r2SCAN+rVV10 gives the reaction O-SiMe3* + H2O → O-H* + SiMe3(OH) (inhibitor's displacement; following O-H* + SiMe3(NMe2) → O-SiMe3* + HNMe2; the grafted Si is bonded to one O of the surface) on hydroxylated α-cristobalite SiO2(101) with 4.9 single silanols per nm² (1.63 nm² cell) a H-O distance at the transition state (a bond that the reaction forms) of 1.46 Å, a Si-O distance at the transition state (a bond that the reaction forms) of 1.94 Å, a Si-O distance at the transition state (a bond that the reaction breaks) of 2.04 Å, a H-O distance at the transition state (a bond that the reaction breaks) of 1.03 Å and a lower bound on the transition state's imaginary frequency of 224 cm-1.